Calculations on Fe2Co4ZnSi in P4/nmm (2 + 2 superlattice) with LDA yield a MAE per unit volume (positive for easy-axis anisotropy) of 0.078 MJ/m³, an orbital magnetic moment of the most magnetic element of 0.053 μ_B, a polycrystalline Poisson's ratio ν (Hill average) of 0.319, a longitudinal wave speed c_L in a polycrystal of 6.579 km s⁻¹, a transverse acoustic velocity v_T in polycrystalline form of 3.392 km s⁻¹ and a Debye characteristic temperature from elastic data of 516.7 K.